First-principles data

We ran HISS on W_Mo in Ta2Mo [C2/m, no. 12] (substitution level 1/12) and found that its density of states within about 0.4 eV of the Fermi level is 0.626 states/eV per atom.
We ran HSE06 on Sr9LaPd4In2 [P1] (middle pair) and found that its density of states within about 0.4 eV of the Fermi level is 0.491 states/eV per atom.